Computed values

When the decomposition of adsorbed Al(N(CH3)2)I2 to adsorbed AlI2 and N(CH3)2 on aluminum-terminated Al3Ti(110) is calculated with harmonic transition-state theory on optB88-vdW//rev-vdW-DF2 (remark: the same calculation in rev-vdW-DF2 missed its lab check on barriers), the log10(k1/s⁻¹), forward step, T = 200 °C is 4.7, the log10(k1/s⁻¹), forward step, T = 300 °C is 6.3, the log10(k1/s⁻¹), forward step, T = 400 °C is 7.4, the log10 of the backward rate constant in site⁻¹ s⁻¹ at 300 °C and unit coverages is 7.8 and the reactive sticking coefficient at 300 °C (log10) is 0.0. We ran harmonic transition-state theory on optB88-vdW//rev-vdW-DF2 on the reaction SiHCl3* → SiHCl2* + Cl* on Mo(321) (remark: the same calculation in rev-vdW-DF2 missed its lab check on barriers; it probably has a faster way to split; the saddle is mainly another motion than the bond's breaking; further bonds break past the saddle) and found that its log10(k1/s⁻¹), forward step, T = 200 °C is 10.3, its log10(k1/s⁻¹), forward step, T = 300 °C is 10.7, its log10(k1/s⁻¹), forward step, T = 400 °C is 10.9, its log10 of the backward rate constant in site⁻¹ s⁻¹ at 300 °C and unit coverages is -18.9 and its reactive sticking coefficient at 300 °C (log10) is 0.0. When the elementary step CH3NH* → CH2NH* + H* on the Si-terminated (011) surface of PtSi (axes b < a < c) is calculated with harmonic transition-state theory on r²SCAN+rVV10//rev-vdW-DF2 (remark: the same calculation in rev-vdW-DF2 missed its lab check on barriers), the log10(k1/s⁻¹), forward step, T = 200 °C is 3.8, the log10(k1/s⁻¹), forward step, T = 300 °C is 5.1, the log10(k1/s⁻¹), forward step, T = 400 °C is 6.1 and the log10 of the backward rate constant in site⁻¹ s⁻¹ at 300 °C and unit coverages is 4.8. We ran harmonic transition-state theory on optB88-vdW//rev-vdW-DF2 on the reaction RuO(dmbd)* → Ru(dmbd)* + O* on Ru(10-15) (dmbd: 2,3-dimethylbutadiene) (remark: the same calculation in rev-vdW-DF2 missed its lab check on barriers; the barrier may be too low, as DFT didn't follow the whole path) and found that its log10(k1/s⁻¹), forward step, T = 200 °C is 9.1, its log10(k1/s⁻¹), forward step, T = 300 °C is 9.8, its log10(k1/s⁻¹), forward step, T = 400 °C is 10.3 and its log10 of the backward rate constant in site⁻¹ s⁻¹ at 300 °C and unit coverages is 5.6. We ran harmonic transition-state theory on rev-vdW-DF2 on the CH2CH(CH)O* fragmentation step giving CH2CHO* + CH* on an Ir(111) slab (remark: this method missed its lab check on barriers) and found that its log10(k1/s⁻¹), forward step, T = 200 °C is 9.7, its log10(k1/s⁻¹), forward step, T = 300 °C is 10.3, its log10(k1/s⁻¹), forward step, T = 400 °C is 10.7 and its log10 of the backward rate constant in site⁻¹ s⁻¹ at 300 °C and unit coverages is -0.5. We ran harmonic transition-state theory on RPBE//rev-vdW-DF2 on the surface reaction NH3(ads) + I(ads) → NH2(ads) + HI(ads) on Al/Ir-terminated IrAl(110) and found that its log₁₀(k1/s⁻¹), forward step, per site with θ = 1 for each adsorbed reactant, T = 200 °C is -5.9, its log₁₀(k1/s⁻¹), forward step, per site with θ = 1 for each adsorbed reactant, T = 300 °C is -2.9, its log₁₀(k1/s⁻¹), forward step, per site with θ = 1 for each adsorbed reactant, T = 400 °C is -0.7 and its log10 of the backward rate constant in site⁻¹ s⁻¹ at 300 °C and unit coverages is 11.1. When the elementary step CH3CH2CH2CH2* → CH3CH2CH2CH* + H* at the Co/Si-terminated (100) surface of CoSi is calculated with harmonic transition-state theory on r²SCAN+rVV10//rev-vdW-DF2 (remark: the same calculation in rev-vdW-DF2 missed its lab check on barriers; the slab's lower magnetic state isn't used), the log10(k1/s⁻¹), forward step, T = 200 °C is 7.9, the log10(k1/s⁻¹), forward step, T = 300 °C is 8.8, the log10(k1/s⁻¹), forward step, T = 400 °C is 9.4 and the log10 of the backward rate constant in site⁻¹ s⁻¹ at 300 °C and unit coverages is 11.6. We ran harmonic transition-state theory on r²SCAN+rVV10//rev-vdW-DF2 on splitting of chemisorbed CH2CNCH into adsorbed CH2CNC and a hydrogen adatom on Al-terminated RuAl(100) (remark: the same calculation in rev-vdW-DF2 missed its lab check on barriers; the program warned about an electronic state; the barrier may be far too high, as the path may not begin at the reactant's lowest pose) and found that its log10(k1/s⁻¹), forward step, T = 200 °C is -0.7, its log10(k1/s⁻¹), forward step, T = 300 °C is 1.9, its log10(k1/s⁻¹), forward step, T = 400 °C is 3.7 and its log10 of the backward rate constant in site⁻¹ s⁻¹ at 300 °C and unit coverages is 8.1. When the splitting of adsorbed CH3CHC into adsorbed CH2CHC and one hydrogen adatom on the nitrogen-terminated (10-11) plane of epsilon-phase TaN is calculated with harmonic transition-state theory on r²SCAN+rVV10//rev-vdW-DF2 (remark: the same calculation in rev-vdW-DF2 missed its lab check on barriers), the log10(k1/s⁻¹), forward step, T = 200 °C is 6.3, the log10(k1/s⁻¹), forward step, T = 300 °C is 7.3, the log10(k1/s⁻¹), forward step, T = 400 °C is 8.0 and the log10 of the backward rate constant in site⁻¹ s⁻¹ at 300 °C and unit coverages is -0.9. We ran harmonic transition-state theory on RPBE//rev-vdW-DF2 on CCHCHCHCCHCHC(ads) → CCHCHCHC(ads) + CHCHC(ads) on N-covered Rh(111), initial N coverage 4.0 atoms nm⁻² (1.01 nm² of surface per periodic cell) (remark: the layer rearranges into a higher form than its reference, and a lower one may exist) and found that its log10(k1/s⁻¹), forward step, T = 200 °C is 2.2, its log10(k1/s⁻¹), forward step, T = 300 °C is 4.3, its log10(k1/s⁻¹), forward step, T = 400 °C is 5.7 and its log10 of the backward rate constant in site⁻¹ s⁻¹ at 300 °C and unit coverages is 0.8. When the reaction star-C4* → CCC* + C* on Ni-terminated δ-Ni2Si(100) (axes b < a < c) (star-C4: three bare carbon atoms around a fourth) is calculated with harmonic transition-state theory on optB88-vdW//rev-vdW-DF2 (remark: the same calculation in rev-vdW-DF2 missed its lab check on barriers; the surface itself rearranges), the log10(k1/s⁻¹), forward step, T = 200 °C is 4.8, the log10(k1/s⁻¹), forward step, T = 300 °C is 6.3 and the log10(k1/s⁻¹), forward step, T = 400 °C is 7.4. We ran harmonic transition-state theory on RPBE//rev-vdW-DF2 on the decomposition of adsorbed Al(N(CH3)2)(acac) to adsorbed Al(acac) and N(CH3)2 fragments on RhAl(110) with Al/Rh termination (acac: acetylacetonate) and found that its log10(k1/s⁻¹), forward step, T = 200 °C is 5.7, its log10(k1/s⁻¹), forward step, T = 300 °C is 7.1, its log10(k1/s⁻¹), forward step, T = 400 °C is 8.1 and its log10 of the backward rate constant in site⁻¹ s⁻¹ at 300 °C and unit coverages is 10.2.